CuSnNbS5 (P21/m); r²SCAN+rVV10, averaged at 300 K; average effective mass of holes 1.41 m0
SrHg2Cd2 intermetallic (I4/mmm); r²SCAN+rVV10; ρ_calc 9.15 g/cm3; signed distance to the hull of all other phases (positive above) 3 meV atom⁻¹; atomization energy per atom 1.59 eV per atom; N(EF) 0.45 per eV per atom
Ca3Pd4Ga4 (I-43m); r2SCAN; ρ_calc 6.00 g/cm3; atomization energy per atom 3.84 eV per atom; N(EF) 0.244 per eV per atom
LiLuSn2 (Cmcm); r2SCAN; ρ_calc 7.65 g/cm3; signed distance to the hull of all other phases (positive above) 186 meV atom⁻¹; atomization energy per atom 3.45 eV per atom; N(EF) 0.31 per eV per atom
La2O(IO3)(IO4) (Pca2_1); r²SCAN+D4; total magnetic moment per atom 0.00 Bohr magnetons per atom
scandium platinum silicide ScPtSi (Pnma); PBE; V/N 16.8 Å³ per atom
Nb3Pd intermetallic (Pm-3n); r2SCAN; ρ_calc 9.23 g/cm3; signed distance to the hull of all other phases (positive above) 19 meV atom⁻¹; atomization energy per atom 6.01 eV per atom; N(EF) 1.04 per eV per atom
Tb2GeTe (R-3m); HSE06 (remark: 4f levels left out); calculated band gap 0.00 eV
CsIO2 (Amm2); DD-r²SCANH with spin-orbit coupling; calculated band gap 2.91 eV
sodium copper selenide Na3Cu4Se4 (P2/m); r²SCAN+rVV10; V/N 19.3 Å³ per atom
Al3AsSe2S (Amm2); r²SCAN+rVV10; calculated Kane energy at the minimum direct band gap 0.11 eV
Ba2Mn2SbAsF2 (P4mm); r2SCAN; splitting between the top two valence bands at the VBM 0.00 eV; minimum interband spacing to the next-higher band over near-edge electron states 0.00 eV; minimum energy spacing between the highest and second-highest valence bands near the band edge 0.00 eV